DFT results

SnReS4 in C2/m; HISS; net spin moment 0.50 μB per atom
HfSnPt2S8 in P2/m; HSE06 hybrid DFT; calculated band gap Eg 0.49 eV
Ba4Ge3O10 in I4/mmm; r2SCAN meta-GGA; ρ 6.868 g/cc; average nearest-neighbor distance 2.128 Å; unit-cell edge length a 3.948 Å; c-axis lattice parameter 28.77 Å; ⟨d⟩ from the Ge site to its 6 NNs 1.958 Å
Ga5Al3As8 in R3m, R3m configuration, 25% heteroatomic pairs; SevenNet-l3i5 (machine-learned potential); E_form -0.41 eV/atom
AgCS3 in R-3c; r2SCAN meta-GGA; ρ 3.755 g/cc; average nearest-neighbor distance 1.885 Å; unit-cell edge length a 5.868 Å; c-axis lattice parameter 19.22 Å; mean radius of the first coordination shell around the sulfur site 1.696 Å
Sr5PbSe6 in P-31m; WC (remark: doubtful); conduction-band effective mass 1.41 m₀
MnPd11 in Immm, no spin; DFT (PBEsol); near-Fermi-level density of states (DOS, window half-width ≈ 0.4 eV) 1.703 states/eV per atom; E − EFM (FM-initialized reference) 1288 meV per Mn atom
Fe3RuNi8 in C2/m; DFT (PBEsol); ⟨d⟩ from the Ru site to its 12 NNs 2.503 Å